r²SCAN with semicore states run on amorphous In-Ga-Zn-O (In:Ga:Zn = 4:2:3), In atom (bonded to 6 O at 2.13 to 2.38 Å), pristine, quenched model 4 (remark: such values missed their lab check, which had only other elements; a learned potential made the glass) finished: quadrupole coupling C_Q of ¹¹⁵In = 253 MHz
r²SCAN run on amorphous In-Ga-Zn-O (In:Ga:Zn = 2:1:1), In atom (bonded to 7 O; 2.93 Å from the defect) at interstitial H (charge +1; as a hydroxyl; nearest metals Zn at 2.3 Å, In at 2.6 Å, In at 2.7 Å, In at 2.9 Å and In at 2.9 Å) (remark: such values missed their lab check, which had only other elements; a learned potential made the glass; the sign means little, as η is near 1) finished: quadrupole coupling C_Q of ¹¹⁵In = 166 MHz, field-gradient asymmetry η = 1
HSE06 on r²SCAN geometries run on am-In₂O₃, In atom (neighbours O at 2.05, 2.14, 2.19, 2.20 and 2.54 Å; H at 1.86 Å; nearest metal In at 3.13 Å; 1.86 Å from the defect) at interstitial H (charge -1; as H on metal; nearest metals In at 1.9 Å, In at 1.9 Å, In at 2.7 Å, In at 2.7 Å and In at 3.4 Å) (remark: such values missed their lab check, which had only other elements; a learned potential made the glass; usually not the lowest form at this charge; includes a lasting rearrangement of the glass; the sign means little, as η is near 1) finished: quadrupole coupling C_Q of ¹¹⁵In = 231 MHz, field-gradient asymmetry η = 0.89
LAK on r²SCAN geometries run on amorphous In-Ga-Zn-O (In:Ga:Zn = 3:1:1), In atom (bonded to 5 O; to 6 O without the defect; 3.87 Å from the defect) at an O vacancy (charge 0; the missing O was bonded to 3 In; nearest metals In at 1.7 Å, In at 2.0 Å, In at 2.6 Å, Zn at 3.3 Å and In at 3.6 Å) (remark: such values missed their lab check, which had only other elements; a learned potential made the glass) finished: quadrupole coupling C_Q of ¹¹⁵In = -346 MHz
LAK on r²SCAN geometries run on amorphous indium zinc oxide with an atomic In:Zn ratio of 1:3, In atom (bonded to 6 O at 2.09 to 2.44 Å), pristine, quenched model 4 (remark: such values missed their lab check, which had only other elements; a learned potential made the glass; the sign means little, as η is near 1) finished: quadrupole coupling C_Q of ¹¹⁵In = -196 MHz
r²SCAN run on amorphous indium zinc oxide with an atomic In:Zn ratio of 5:1, In atom (bonded to 5 O at 2.04 to 2.35 Å), pristine, quenched model 2 (remark: such values missed their lab check, which had only other elements; a learned potential made the glass) finished: quadrupole coupling C_Q of ¹¹⁵In = 268 MHz, field-gradient asymmetry η = 0.26
r²SCAN run on amorphous In-Ga-Zn-O (In:Ga:Zn = 10:1:1), In atom (bonded to 5 O; 3.47 Å from the defect) (the higher in coupling of 2 such) at interstitial H (charge -1; as a hydroxyl; nearest metals Zn at 2.5 Å, In at 2.6 Å, In at 2.6 Å, In at 3.0 Å and In at 3.3 Å) (remark: such values missed their lab check, which had only other elements; a learned potential made the glass; it may ionize in a larger cell; metals trap two of the electrons, and in HSE06 such forms are almost never as stable as charge +1) finished: quadrupole coupling C_Q of ¹¹⁵In = 188 MHz, field-gradient asymmetry η = 0.81
r²SCAN run on a-InGaZnO₄ (cooling rate 3 K/ps), In atom (bonded to 6 O; 2.50 Å from the defect) at interstitial H (charge -1; as H on metal; nearest metals Zn at 1.6 Å, Zn at 1.9 Å, In at 2.5 Å, Zn at 2.7 Å and In at 2.8 Å) (remark: such values missed their lab check, which had only other elements; a learned potential made the glass; usually not the lowest form at this charge; includes a lasting rearrangement of the glass) finished: quadrupole coupling C_Q of ¹¹⁵In = 218 MHz, field-gradient asymmetry η = 0.63
HSE06 on r²SCAN geometries run on amorphous indium zinc oxide with an atomic In:Zn ratio of 1:2, In atom (bonded to 5 O; to 6 O without the defect; 2.19 Å from the defect) at an O vacancy (charge 0; the missing O was bonded to 2 In and 3 Zn; nearest metals Zn at 2.0 Å, In at 2.0 Å, Zn at 2.1 Å, In at 2.2 Å and Zn at 2.5 Å) (remark: such values missed their lab check, which had only other elements; a learned potential made the glass; it may ionize in a larger cell; the sign means little, as η is near 1) finished: quadrupole coupling C_Q of ¹¹⁵In = 234 MHz
LAK on r²SCAN geometries run on amorphous In-Ga-Zn oxide (In:Ga:Zn = 1:2:1), In atom (bonded to 5 O; 2.91 Å from the defect) at interstitial H (charge +1; as a hydroxyl; nearest metals Ga at 2.5 Å, In at 2.7 Å, Zn at 2.7 Å, In at 2.9 Å and Ga at 2.9 Å) (remark: such values missed their lab check, which had only other elements; a learned potential made the glass) finished: quadrupole coupling C_Q of ¹¹⁵In = 170 MHz
r²SCAN run on amorphous In-Ga-Zn oxide (In:Ga:Zn = 1:1:2), In atom (bonded to 5 O; 3.61 Å from the defect) at interstitial H (charge +1; as a hydroxyl; nearest metals Zn at 2.2 Å, Zn at 2.5 Å, Zn at 2.5 Å, In at 2.7 Å and Zn at 3.1 Å) (remark: such values missed their lab check, which had only other elements; a learned potential made the glass) finished: quadrupole coupling C_Q of ¹¹⁵In = 162 MHz, field-gradient asymmetry η = 0.75
LAK on r²SCAN geometries run on amorphous In-Ga-Zn-O (In:Ga:Zn = 3:1:2), In atom (bonded to 5 O at 2.03 to 2.49 Å), pristine, quenched model 3 (remark: such values missed their lab check, which had only other elements; a learned potential made the glass) finished: quadrupole coupling C_Q of ¹¹⁵In = 208 MHz